Computed values

Calculations on a surface Ti atom (bonded to 5 N, and to C of the adsorbate; 0.1 Å above the adsorbate-free surface's top heavy atom; one of 2 alike) beside intact adsorbed C2H2 on bare TiN(100) (coverage 0.86 per nm²) with r²SCAN+rVV10 yield a smallest bond length d(Ti–N) of 2.11 Å, a d_max(Ti–N) of 2.26 Å and a distance from surface Ti to the bonded C atom of the adsorbate of 2.16 Å.